{"compound": "CH3C(CH)O(ads) on RhAl(110) with Al/Rh termination", "method": "r2SCAN+rVV10//rev-vdW-DF2", "remark": "the same calculation in rev-vdW-DF2 missed its lab check", "formation energy relative to CH4(g), H2O(g) and H2(g) [eV]": 2.76}
{"compound": "HfZrO4", "space_group": "Pc", "system": "C on O's site next to C on O's site, polar orthorhombic phase, Hf and Zr in alternate (001) planes, charge -2, on the O site with 2 Hf at 2.12 to 2.24 Å and 2 Zr at 2.15 to 2.26 Å and the O site with 2 Zr at 2.03 to 2.16 Å and 1 Hf at 2.13 Å", "method": "r²SCAN", "remark": "such values missed their lab check, which had only other elements", "initial-state shift in Zr 3d core-electron binding energy (ΔCEBE) from its perfect-crystal value, for a single atom 2.0 Å from the defect center [eV]": -1.53, "initial-state shift in Zr 3d core-electron binding energy (ΔCEBE) from its perfect-crystal value, for a single atom 2.4 Å from the defect center [eV]": -0.69, "initial-state shift in Zr 3d core-electron binding energy (ΔCEBE) from its perfect-crystal value, for a single atom 2.9 Å from the defect center [eV]": -0.66}
{"compound": "aqueous oxidation of the Ge-Ge bond of GeH(SiH3)2-GeH3 (a cluster model of SiGe) by peracetic acid", "system": "oxidation by a one-step mechanism, 1 mol dm⁻³ etchant, 3 explicit water molecules added", "method": "r2SCAN-D4/SMD//B3LYP-D4", "remark": "this method missed its lab check; B3LYP-D4 and ωB97M-V disagree, so the saddle may be misplaced; ωB97M-V's barriers for Ge and SiGe are far above those from measured etch rates", "maximum Gibbs energy rise from the reactants or any minimum to a later transition state at 25 °C [kJ mol⁻¹]": 98.5, "log10 of the pseudo-first-order Eyring rate constant per bond in s⁻¹ at 25 °C and 1 mol/L etchant": -4.5}
{"compound": "reaction Rh(C2H4)* → Rh* + C2H4* on Si-terminated MnP-type RhSi(011) (axes b < a < c)", "method": "optB88-vdW//rev-vdW-DF2", "remark": "this method puts whole depositions too far uphill", "reaction energy with each species adsorbed separately [eV]": 0.47}
{"compound": "InGaZnO4 in the amorphous state", "system": "Ga atom (bonded to 4 O at 1.85 to 1.94 Å), defect-free, melt-quenched sample 1", "method": "HSE06 on r2SCAN geometries", "remark": "such values missed their lab check; a learned potential made the glass", "⁷¹Ga quadrupole coupling constant (C_Q) [MHz]": 23.5}
{"compound": "cobalt disilicide", "space_group": "#225", "system": "silicon on the cobalt site", "method": "r2SCAN + dilute-defect thermodynamics with r2SCAN vibrations", "remark": "not checked against measurements; the vibrations may not be converged with the k-points", "log10 of the equilibrium defect concentration per lattice site at 400 °C in the stoichiometric crystal": -6.8, "log₁₀ of the thermal-equilibrium defect concentration per lattice site at 400 °C for an 0.2 at.% Co excess": -12.7, "log₁₀ of the thermal-equilibrium defect concentration per lattice site at 400 °C for an 0.2 at.% Si excess": -2.7}
{"compound": "ZrO2 in the amorphous state", "system": "one Ne atom, bottleneck geometry for a single cell: centre to nearest atom of the empty glass 1.56 Å, ring composition 4 Zr and 4 O, shortest guest–glass separation Ne···O 2.07 Å", "method": "transition-state theory on r2SCAN+rVV10", "remark": "not checked against measurements; a learned potential made the glass; uncertain by an order of magnitude or more; a real film may be far more permeable", "base-10 logarithm of the gas permeability of that cell in mol/(m·s·Pa) at 25 °C in the dilute limit": -57.6, "base-10 logarithm of the gas permeability of that cell in mol/(m·s·Pa) at 200 °C in the dilute limit": -41.5, "base-10 logarithm of the gas permeability of that cell in mol/(m·s·Pa) at 400 °C in the dilute limit": -33.4}
{"compound": "layer of adsorbed CH3C on Mo/Si-terminated tetragonal MoSi2(110)", "system": "slab area 1.25 × 10⁻¹⁴ cm² per cell", "method": "rev-vdW-DF2", "remark": "not checked against measurements", "adlayer formation energy per adsorbate at 0.8/nm², with gaseous CH4 and H2 as reference states [eV]": 0.94, "adlayer formation energy per adsorbate at 3.2/nm², with gaseous CH4 and H2 as reference states [eV]": 1.14, "adlayer formation energy per adsorbate at 5.6/nm², with gaseous CH4 and H2 as reference states [eV]": 1.41, "adlayer formation energy per adsorbate at 6.4/nm², with gaseous CH4 and H2 as reference states [eV]": 1.55, "adlayer formation energy per adsorbate at 7.2/nm², with gaseous CH4 and H2 as reference states [eV]": 1.74}
{"compound": "amorphous In-Ga-Zn oxide (In:Ga:Zn = 4:1:1)", "system": "In atom (neighbours O at 2.07, 2.09, 2.10, 2.19, 2.27 and 2.52 Å; nearest metal Zn at 3.03 Å; 4.99 Å from the defect) at an O vacancy (charge +1; the missing O was bonded to 1 In, 1 Ga and 2 Zn; nearest metals Ga at 1.7 Å, Zn at 2.3 Å, In at 2.4 Å, Zn at 2.5 Å and Zn at 3.3 Å)", "method": "r²SCAN", "remark": "a learned potential made the glass; it may ionize in a larger cell; this form is never the stable one in HSE06", "atomic s spin population ρ_s in the PAW sphere [electrons]": 0.005, "p contribution to the atom's net spin in its projector augmented-wave (PAW) sphere [electrons]": 0.003, "d component of the site-projected spin magnetisation (PAW sphere) [electrons]": 0.001}
{"compound": "α-alumina", "system": "nitrogen-for-oxygen substitution, charge +2, spin 1/2, about C1 symmetry, nucleus: Al with 6 O at 1.84 to 2.04 Å, 2.88 Å from the atom with the most spin", "method": "PBEsol on HSE06 geometries", "remark": "the isotropic part lacks core polarization", "isotropic ²⁷Al HFCC [MHz]": 15.8, "²⁷Al dipolar hyperfine coupling b (A_∥ = a_iso + 2b) [MHz]": 2.11}
{"compound": "ligand substitution in aqueous medium ([NbO(OH)3(H2O)2] + C2H5NO2 ⇄ [NbO(C2H4NO2)(OH)2(H2O)] + 2 H2O)", "system": "ligand, in any protonation state: glycinate", "method": "PBE0-D3(BJ)/SMD//B3LYP-D4 with 12 explicit outer waters", "remark": "not checked against measurements, and ωB97M-V/SMD's mean absolute error on binding constants is 1.8 log units", "log10(K_eq) at T = 25 °C": 2.3}
{"compound": "β-Si3N4(0001) surface with 6.0 NH2 and 6.0 NH groups per nm²", "system": "etch step (*N)2SiF2 + NH3(g) → (*N)SiF2(NH2) + *NH (NH3 breaking the Si-N back bond; once the site has reacted with 1 HF; the site also has a dative bond to *NH2), periodic surface cell, 1.50 nm² in area", "method": "r2SCAN+rVV10", "remark": "not checked against measurements", "adsorption energy of the reactant in the initial state, negative when bound [eV]": -0.44}
{"compound": "amorphous SiO2 surface with an OH density of 4.1 nm⁻²", "system": "reaction [C2H3O2]* + Mo(cht)(CO)3 → [C2H3O2]Mo(cht)(CO)2* + CO (Mo(cht)(CO)3 = tricarbonyl(cycloheptatriene)molybdenum) at a full inhibitor layer of acetic acid (bound by AcOH + OH* → C2H3O2* + H2O; 3.4 per nm²), less one molecule per cell,, 1.45 nm² slab cell, gas phase at 10 Pa", "method": "transition-state theory on r2SCAN+rVV10", "remark": "not checked against measurements; an unconfirmed saddle; one patch of a glass that a learned potential made; the slab has a lower form; with estimated vibrations", "E_a(from adsorbed state, 250 °C) in the Arrhenius rate law [eV]": 1.61, "log10(A / s⁻¹) for the reaction from the adsorbed state at 250 °C": 13.1, "log10[k(250 °C)/s⁻¹] for the adsorbed precursor state reacting": -2.4, "lg(k_rev/s⁻¹), T = 250 °C": 9.9, "decadic logarithm of the reaction probability per incident molecule at 250 °C": -13.9}
{"compound": "ruthenium", "space_group": "#194", "system": "triaxial tension, σ_1 = σ_2 = σ_3", "method": "r²SCAN", "remark": "not checked against measurements; approximate; only a few wavevectors were tested", "soft-phonon-limited theoretical strength (true stress) [GPa]": 44.3, "mean linear engineering strain at the first instability [%]": 8.1}
{"compound": "fragmentation of PtCl into platinum and chlorine atoms in the vapor phase", "method": "r2SCAN-D4//ωB97X-D3(BJ)", "remark": "not checked against measurements; a ground state's spin is unsure", "bond cleavage energy at 0 K [eV]": 3.40}
{"compound": "silicon", "space_group": "#227", "system": "antimony replacing silicon at the Frank partial dislocation bordering an inserted extra plane, Burgers vector 1/3⟨111⟩, line along ⟨110⟩, fault plane (111), core structure: 5/7 ring, with every atom fourfold, one defect per 15.4 Å of line", "method": "r²SCAN", "remark": "this method missed its lab check", "E_b to the dislocation (q = +1, E_b > 0 attractive) [eV]": 0.50}
{"compound": "Ir(111)-(2×2) with 0.25 ML of O in fcc sites", "system": "N atom (bonded to N and O) of intact adsorbed N2O, surface concentration Γ = 0.98 nm⁻²", "method": "r2SCAN ΔSCF on r2SCAN+rVV10 geometries", "remark": "at best metastable, as a reacted form is lower", "N 1s core-level binding energy relative to E_F (calibrated against one experimental peak) [eV]": 403.02}
{"compound": "SiGe (F-43m) with Sb replacing 3.12% of the Si atoms (7.3×10²⁰ cm⁻³)", "system": "neutral dopants arranged periodically in an ordered alloy, fixed undoped r2SCAN cell, without spin-orbit interaction", "method": "TASK on r2SCAN geometries", "remark": "not checked against measurements", "Fermi level relative to the conduction band minimum [eV]": 0.230}
{"compound": "Cu2O(100) slab with 5.6 bridge-bonded OH per nm² (native Cu oxide model)", "system": "reaction O-H* + Ru(dmpd)2 → O-Ru(dmpd)* + Hdmpd (Ru(dmpd)2 = bis(2,4-dimethylpentadienyl)ruthenium), 1.43 nm² of surface per supercell", "method": "r2SCAN+rVV10", "remark": "this method missed its lab check on barriers; the saddle may be that of another motion", "activation barrier from the adsorbed state [eV]": 1.11, "E_TS relative to the separated reactants [eV]": 0.09}
{"compound": "clean Cu(111)", "system": "reaction HfCl4 → HfCl3* + Cl* at a full inhibitor layer of 1,2,4-triazole (bound by triazole → C2H2N3* + ½ H2; 5.4 per nm²), 1.48 nm² of surface per supercell", "method": "optB88-vdW//r2SCAN+rVV10", "remark": "not checked against measurements; the inhibitors move aside, over an unknown barrier", "reaction energy to the adsorbed products, relative to the separated reactants [eV]": -1.82}
{"compound": "AlH2(ads) on Al3Ta(110) with Al termination", "method": "rev-vdW-DF2", "net QTAIM charge on the adsorbate [e]": -0.38, "ΔΦ upon adsorption (1 adsorbate per 1.4 nm²) [eV]": 0.20, "upper end of the adsorbate's harmonic vibrational spectrum [cm-1]": 1844}
{"compound": "step in which adsorbed NH3 and adsorbed Cl react to give adsorbed NH2 and adsorbed HCl on Co/Si-terminated CoSi(100)", "method": "r2SCAN+rVV10//rev-vdW-DF2", "remark": "the same calculation in rev-vdW-DF2 missed its lab check; the slab's lower magnetic state isn't used", "E_act vs. separately adsorbed reactants [eV]": 1.19}
{"compound": "interstitial C at the asymmetric 52.2° grain boundary (3 -4 0)/(2 -11 10) (Σ75) in bcc Mo", "system": "site ranked 11 of 140 from the most stable by a learned potential, 0.67 solute atoms per nm²", "method": "r²SCAN", "shortest carbon-molybdenum distance [Å]": 2.09, "net Bader charge of the C solute atom [e]": -1.52, "V_Vor of solute C [Å^3]": 10.1}
{"compound": "monoclinic hafnium oxide", "space_group": "#14", "system": "nitrogen-for-oxygen substitution, charge +2, spin 1/2, on the O site with 3 Hf at a mean 2.08 Å, about C1 symmetry, nucleus: Hf with 7 O at 2.05 to 2.27 Å, 3.1 Å from the atom with the most spin", "method": "HSE", "remark": "the isotropic part lacks core polarization", "smallest-magnitude principal value of the ¹⁷⁷Hf hyperfine tensor [MHz]": 15.3, "¹⁷⁷Hf principal hyperfine coupling constant (middle by magnitude) [MHz]": 15.3, "largest-magnitude principal value of the ¹⁷⁷Hf hyperfine tensor [MHz]": 20.0}